First-principles data

| crystal | case | functional | remark | quadrupole coupling C_Q of ¹¹⁵In [MHz] | field-gradient asymmetry η |
|---|---|---|---|---|---|
| low-density a-InGaZnO4 (ρ = 5.53 g/cm³) | In atom (with a share of the trapped electrons; neighbours O at 2.20, 2.24, 2.26 and 2.34 Å; nearest metal Zn at 2.70 Å; 3.88 Å from the defect) at interstitial H (charge -1; as a hydroxyl; nearest metals In at 2.5 Å, In at 2.7 Å, Ga at 2.9 Å, In at 3.0 Å and Ga at 3.0 Å) | LAK on r2SCAN geometries | such values missed their lab check, which had only other elements; a learned potential made the glass; it may ionize in a larger cell; metals trap two of the electrons, and in HSE06 such forms are almost never as stable as charge +1 | -202 | 0.43 |